Calculated properties

[the study of adsorption in HSE06 (starting from r2SCAN's structures)] Ca2Zr3O8 (C2/m), (100) surface: adsorption energy E_ads of H2O calculated with the HSE06 hybrid functional = -0.87 eV